Formula & Case & Theory & Remark & Result \\
\hline
dissociative (e,2e) reaction of gas-phase HfF$_2$(OH)$_2$ leading to neutral HfF(OH)$_2$ and the F⁺ ion & - & CCSD(T)//ωB97X-D3(BJ) & not checked against measurements & thermochemical threshold at 0 K 24.27 eV \\
fluorinated α-Al$_2$O$_3$ (0001) surface with an F coverage of 10.2 nm⁻² & ligand transfer F* + Hhfac → hfac* + HF, which hands hfac to a top Al atom (originally bonded to 2 O and 2 F), periodic surface cell, 1.37 nm² in area & HSE06-D3(BJ)//r2SCAN+rVV10 & r2SCAN+rVV10 missed its lab check on barriers; the starting site has a lower form & E$_a$ from the adsorbed state 0.77 eV; E$_{TS}$ relative to the separated reactants -0.37 eV; reverse barrier height referenced to the adsorbed products 0.29 eV; overall activation energy with desorption included, taken as the largest climb from any state to a later one 0.77 eV \\
single Ru atom adsorbed on the Rh(111) surface at 1/4 ML I coverage & - & DFT (PBEsol) & the same calculation in r2SCAN+rVV10 missed its lab check on metal adatoms; functionals disagree on its spin; the added element's arrangement is assumed; one such structure, met by chance & ΔE$_{ads}$ relative to the free atom, after incorporation into or rearrangement of the surface -5.579 eV \\
wz-ZnO with a cation-site Mg concentration of 33.3% & ε = +2% (biaxial), (0001) film, Zn$_{32}$Mg$_{16}$O$_{48}$ SQS supercell, collective wurtzite-to-wurtzite inversion via the layered-hexagonal geometry & HSE06 on r2SCAN+rVV10 geometries & - & calculated energy band gap (at the transition state) 3.62 eV \\
gaseous AuBr3 & name: gold tribromide & ωB97M-V//ωB97X-D3(BJ) & spin-contaminated & energy change of the cation on relaxation from the neutral geometry (with rearrangement) -1.12 eV \\
the reaction NH3* → NH2* + H* on Ru(0001) precovered with 9.8 NH per nm² & 1.02 nm² cell & harmonic transition-state theory on r2SCAN+rVV10//rev-vdW-DF2 & the same calculation in rev-vdW-DF2 missed its lab check on clean surfaces' barriers; the layer rearranges into a higher form than its reference, and a lower one may exist & log10 k$_{fwd}$ (s⁻¹) at 200 °C 1.4; log10 k$_{fwd}$ (s⁻¹) at 300 °C 3.5; log10 k$_{fwd}$ (s⁻¹) at 400 °C 5.0; log10 of the reverse reaction rate per site in s⁻¹ at unit coverages and 300 °C 6.2; log10(s$_r$) at 300 °C, with s$_r$ the reactive sticking coefficient without blocking by the layer -6.8 \\
rock-salt magnesium oxide & Ni diffusing interstitially, path: the lowest for long-range travel, charge 0 & DFT (PBEsol) & not checked against measurements & lowest eigenvalue of the saddle-point elastic dipole tensor relative to the orientation-averaged ground state (positive for lattice expansion) -5.6 eV; middle principal value of the elastic dipole difference between the transition state and the orientational average of the ground state, positive for expansion -2.2 eV; highest principal value of the activation elastic dipole tensor (saddle point minus orientation-averaged ground state, positive for expansion) 5.4 eV \\
pristine (100) surface of TiN & reaction [C4H9S]* + Hf(NMe2)4 → NMe2* + [C4H9S]Hf(NMe2)3 (Hf(NMe2)4 = tetrakis(dimethylamido)hafnium) at a full inhibitor layer of butanethiol (bound by BuSH → C4H9S* + ½ H2; 5.6 per nm²), less one molecule per cell,, 1.78 nm² of surface per supercell & rev-vdW-DF2//r2SCAN+rVV10 & not checked against measurements; from a constrained structure, not a true saddle; the reference layer relaxed to a lower form & apparent activation energy relative to the separated reactants 3.11 eV \\